Calculated properties

[DD-PBE0] V_O defect in amorphous In-Ga-Zn oxide, In/Ga/Zn = 4/2/3, 168-atom sample no. 6, Fermi level at the conduction band minimum, against ½O2 (remark: a learned potential made the glass; not checked against measurements; corrected for the glass's own relaxation): sum of the lowest formation energy and the long-range migration barrier, charge +2 = 3.97 eV
[HISS] oxygen vacancy in amorphous gallium–zinc oxide (Ga:Zn atomic ratio 1:1), 162-atom sample no. 3, Fermi level at the conduction band minimum, against ½O2 (remark: a learned potential made the glass; not checked against measurements): sum of the lowest formation energy and the long-range migration barrier, charge +2 = 5.85 eV